Computed values

formula	system	method	remark	bond length C-O (at the defect) [Å]
m-ZrO2	complex of a strontium-on-zirconium substitution and a carbon-on-oxygen substitution, q = -2, 4-coordinate O site, point group C1	HSE06 at r2SCAN's lattice	the structure may be metastable in r2SCAN	1.530